Calculated properties

TaRuN in P4/nmm, neutral N vacancy, 24-atom cell by DFT-PBE -> average DOS within approximately ±0.4 eV of the Fermi level 0.675 states/eV per atom
OsFeNi6 in C2/m, neutral Ni vacancy (next to 2 Fe, 8 Ni and 2 Os), 32-atom cell by DFT-r2SCAN -> average DOS within approximately ±0.4 eV of the Fermi level 0.966 states/eV per atom, spin polarization P close to the Fermi level -26.74 %, net μ<sub>spin</sub> per cell 29.79 μ_B, highest spin magnetic moment among all atomic sites 3.272 μ_B
α-silver(II) fluoride in #61 by revPBE+D3(BJ) -> average DOS within approximately ±0.4 eV of the Fermi level 0.537 states/eV per atom
TaSiAs in #129, neutral vacant Si site (VSi), supercell of 24 atoms by DFT (LDA) -> average DOS within approximately ±0.4 eV of the Fermi level 0.316 states/eV per atom
Heusler SnFe<sub>2</sub>Ti in #225, Al atom occupying a Sn lattice site (AlSn), dopant: Al, 25% by DFT-PBE -> average DOS within approximately ±0.4 eV of the Fermi level 0.454 states/eV per atom
ordered Ta<sub>0.5</sub>Nb<sub>0.5</sub>N in #187, neutral vacant N site (VN) (next to 6 Ta), supercell of 32 atoms by DFT-PBEsol -> average DOS within approximately ±0.4 eV of the Fermi level 0.204 states/eV per atom
NiFeAs<sub>4</sub> in #166, Ge atom occupying an As lattice site (GeAs) (4-fold site), 1 in every 16 substituted by DFT-PBEsol -> average DOS within approximately ±0.4 eV of the Fermi level 0.570 states/eV per atom
Ti<sub>2</sub>Hf in #164 by DFT-PBE (remark: doubtful: the average over energy may be far from the value at the Fermi level itself, and can even change the other way) -> average DOS within approximately ±0.4 eV of the Fermi level 1.128 states/eV per atom
cubic NbBaO<sub>3</sub>, neutral vacant Ba site (VBa), supercell of 40 atoms by DFT-PBE (remark: doubtful) -> average DOS within approximately ±0.4 eV of the Fermi level 0.228 states/eV per atom
ThSc3As4 in Pm-3m, Sn substituting for As (next to 6 Sc), 6.25% Sn by DFT-PBEsol -> average DOS within approximately ±0.4 eV of the Fermi level 0.302 states/eV per atom
Lu8Te in P-62m by DFT-PBEsol -> average DOS within approximately ±0.4 eV of the Fermi level 1.055 states/eV per atom
CuAl2-type diiron boride, Co atom occupying a Fe lattice site (CoFe), 1 in every 16 substituted by DFT-PBEsol -> average DOS within approximately ±0.4 eV of the Fermi level 0.870 states/eV per atom, spin polarization P close to the Fermi level -8.10 %, net μ<sub>spin</sub> per cell 25.57 μ_B, highest spin magnetic moment among all atomic sites 1.805 μ_B
SnSi3Ge2C2 in Cm by DFT-r2SCAN -> average DOS within approximately ±0.4 eV of the Fermi level 0.130 states/eV per atom
Ta2NbMo4 in Fmm2 by optB88-vdW -> average DOS within approximately ±0.4 eV of the Fermi level 0.674 states/eV per atom
Sn6Ge5Si in P1, neutral Ge vacancy (site 4 of 5), 24-atom cell by DFT-PBE -> average DOS within approximately ±0.4 eV of the Fermi level 0.252 states/eV per atom
NiPdSi<sub>2</sub> in #31, neutral vacant Si site (VSi) (site 2 of 2), supercell of 32 atoms by DFT-r2SCAN -> average DOS within approximately ±0.4 eV of the Fermi level 0.261 states/eV per atom
Nb3InN4 in Pm-3m by DFT-PBEsol -> average DOS within approximately ±0.4 eV of the Fermi level 0.561 states/eV per atom, shear modulus (VRH average) 40.51 GPa, Young's modulus E in the Hill approximation 115.9 GPa, maximum phonon frequency at Γ (simulation cell) 512.0 cm-1
VS2 in P63/mmc by DFT (LDA) -> average DOS within approximately ±0.4 eV of the Fermi level 0.611 states/eV per atom, spin polarization P close to the Fermi level -10.23 %, highest spin magnetic moment among all atomic sites 0.677 μ_B
1T-PtSe2 in P-3m1, under +1.6% of biaxial strain in the (0001) plane by GFN1-xTB (tight binding) -> average DOS within approximately ±0.4 eV of the Fermi level 0.418 states/eV per atom
LiB2C4 in Cmmm by PBE+D3(BJ) -> average DOS within approximately ±0.4 eV of the Fermi level 0.191 states/eV per atom
Ni<sub>3</sub>PtSi<sub>4</sub> in #6, Co atom occupying a Ni lattice site (CoNi) (site 2 of 3), with 16.7% cobalt and -1.2% equibiaxial strain parallel to (010) in the ordered crystal's frame by RPBE -> average DOS within approximately ±0.4 eV of the Fermi level 0.288 states/eV per atom
Ir4GeSi3 in Pmc21 by DFT-PBEsol (remark: doubtful) -> average DOS within approximately ±0.4 eV of the Fermi level 0.416 states/eV per atom
Al<sub>4</sub>ZnNi in #97 by DFT-r2SCAN -> average DOS within approximately ±0.4 eV of the Fermi level 0.353 states/eV per atom
VTaN<sub>2</sub> in #187, neutral vacant Ta site (Va<sub>Ta</sub>), supercell of 36 atoms by DFT-PBEsol (remark: doubtful: the average over energy may be far from the value at the Fermi level itself, and can even change the other way) -> average DOS within approximately ±0.4 eV of the Fermi level 0.265 states/eV per atom